[LAK on r2SCAN geometries] amorphous In-Ga oxide (In:Ga = 1:1), Ga atom (bonded to 5 O; 3.28 Å from the defect) at interstitial H (charge -1; as H on metal; nearest metals Ga at 1.7 Å, Ga at 2.0 Å, In at 3.1 Å, In at 3.1 Å and In at 3.3 Å) (remark: such values missed their lab check; a learned potential made the glass; usually not the lowest form at this charge): quadrupole coupling C_Q of ⁷¹Ga = 11.0 MHz
[HSE06 on r2SCAN geometries] amorphous In-Ga-Zn oxide (In:Ga:Zn = 1:3:2), Ga atom (bonded to 4 O; 2.08 Å from the defect) at an O vacancy (charge +2; the missing O was bonded to 3 Ga; nearest metals Ga at 1.9 Å, Ga at 2.1 Å, Ga at 2.4 Å, Ga at 3.3 Å and Ga at 3.3 Å) (remark: such values missed their lab check; a learned potential made the glass; includes a lasting rearrangement of the glass): quadrupole coupling C_Q of ⁷¹Ga = 30.6 MHz
[r2SCAN] a-In-Ga-O (cation ratio In:Ga = 1:5), Ga atom (bonded to 5 O at 1.84 to 1.99 Å), sample 7, generated by quenching, no defect introduced (remark: such values missed their lab check; a learned potential made the glass): quadrupole coupling C_Q of ⁷¹Ga = -10.5 MHz, field-gradient asymmetry η = 0.24
[r2SCAN] amorphous mixed oxide of indium, gallium and zinc in the atomic proportions 10:1:1, Ga atom (bonded to 4 O at 1.80 to 1.90 Å), sample 6, generated by quenching, no defect introduced (remark: such values missed their lab check; a learned potential made the glass; the sign means little, as η is near 1): quadrupole coupling C_Q of ⁷¹Ga = 11.8 MHz, field-gradient asymmetry η = 0.92
[LAK on r2SCAN geometries] amorphous mixed oxide of indium, gallium and zinc in the atomic proportions 2:3:1, Ga atom (bonded to 5 O; 2.76 Å from the defect) at an O vacancy holding two H (charge +2; as one H on metal and a hydroxyl; the missing O was bonded to 1 In and 2 Ga; nearest metals Ga at 1.9 Å, In at 1.9 Å, Ga at 3.1 Å, Ga at 3.2 Å and Ga at 3.6 Å) (remark: such values missed their lab check; a learned potential made the glass; includes a lasting rearrangement of the glass): quadrupole coupling C_Q of ⁷¹Ga = -18.0 MHz
[LAK on r2SCAN geometries] amorphous In-Ga-Zn oxide (In:Ga:Zn = 1:4:1), Ga atom (bonded to 5 O; 2.56 Å from the defect) at interstitial H (charge -1; as a hydroxyl; nearest metals Ga at 2.4 Å, Ga at 2.6 Å, Zn at 2.7 Å, Ga at 2.8 Å and In at 3.0 Å) (remark: such values missed their lab check; a learned potential made the glass; it may ionize in a larger cell; metals trap two of the electrons, and in HSE06 such forms are almost never as stable as charge +1): quadrupole coupling C_Q of ⁷¹Ga = 14.4 MHz
[HSE06 on r2SCAN geometries] amorphous mixed oxide of indium, gallium and zinc in the atomic proportions 1:1:4, Ga atom (bonded to 4 O; 2.56 Å from the defect) at interstitial H (charge +1; as a hydroxyl; nearest metals Zn at 2.3 Å, Ga at 2.6 Å, Ga at 2.7 Å, In at 2.9 Å and Zn at 2.9 Å) (remark: such values missed their lab check; a learned potential made the glass): quadrupole coupling C_Q of ⁷¹Ga = -8.3 MHz
[r2SCAN] a-Ga-Zn-O (cation ratio Ga:Zn = 5:1), Ga atom (bonded to 4 O; 2.43 Å from the defect) at interstitial H (charge +1; as a hydroxyl; nearest metals Ga at 2.4 Å, Ga at 2.5 Å, Ga at 2.9 Å, Ga at 3.0 Å and Ga at 3.0 Å) (remark: such values missed their lab check; a learned potential made the glass): quadrupole coupling C_Q of ⁷¹Ga = -12.9 MHz, field-gradient asymmetry η = 0.40
[HSE06 on r2SCAN geometries] amorphous InGaZnO4 (cooled at 270 K/ps), Ga atom (with a share of the trapped electrons; neighbours O at 1.84, 1.93 and 1.98 Å; nearest metal Zn at 2.71 Å; 1.69 Å from the defect) at an O vacancy holding one H (charge -1; as H on metal; the missing O was bonded to 1 In, 1 Ga and 2 Zn; nearest metals Ga at 1.7 Å, Zn at 1.9 Å, In at 2.1 Å, Zn at 2.2 Å and Zn at 3.4 Å) (remark: such values missed their lab check; a learned potential made the glass; metals trap two of the electrons, and in HSE06 such forms are almost never as stable as charge +1): quadrupole coupling C_Q of ⁷¹Ga = 22.4 MHz, field-gradient asymmetry η = 0.27
[HSE06 on r2SCAN geometries] a-Ga-Zn-O (cation ratio Ga:Zn = 2:1), Ga atom (bonded to 4 O at 1.83 to 1.90 Å) (the 3rd highest in coupling of 3 such), sample 6, generated by quenching, no defect introduced (remark: such values missed their lab check; a learned potential made the glass): quadrupole coupling C_Q of ⁷¹Ga = -16.9 MHz
[HSE06 on r2SCAN geometries] amorphous In-Ga-Zn oxide (In:Ga:Zn = 1:1:2), Ga atom (bonded to 5 O; 3.56 Å from the defect) at interstitial H (charge -1; as H on metal; nearest metals Zn at 1.7 Å, Ga at 1.7 Å, Zn at 2.6 Å, Ga at 3.2 Å and In at 3.3 Å) (remark: such values missed their lab check; a learned potential made the glass; usually not the lowest form at this charge; includes a lasting rearrangement of the glass): quadrupole coupling C_Q of ⁷¹Ga = -3.9 MHz
[HSE06 on r2SCAN geometries] amorphous mixed oxide of indium, gallium and zinc in the atomic proportions 1:2:1, Ga atom (bonded to 4 O at 1.81 to 1.90 Å), sample 8, generated by quenching, no defect introduced (remark: such values missed their lab check; a learned potential made the glass): quadrupole coupling C_Q of ⁷¹Ga = -21.6 MHz